tetragonal MgRb2I2Cl2 (No. 139)
functional: r²SCAN+rVV10
crystallographic density D_x: 3.73 g cm⁻³
energy above the lowest-energy combination of other phases: -7 meV per atom
cohesive energy: 3.21 eV/atom

tetragonal CaBa2Sb2 (No. 122), no spin
functional: r²SCAN+rVV10
crystallographic density D_x: 4.67 g cm⁻³
cohesive energy: 3.66 eV/atom

HgNbHSe2 (P-6m2)
functional: r²SCAN+rVV10
crystallographic density D_x: 7.77 g cm⁻³
energy above the lowest-energy combination of other phases: 20 meV per atom
cohesive energy: 3.74 eV/atom

tetragonal ZnMg2F6 (No. 136)
functional: r²SCAN
crystallographic density D_x: 3.80 g cm⁻³
energy above the lowest-energy combination of other phases: 1 meV per atom
cohesive energy: 4.55 eV/atom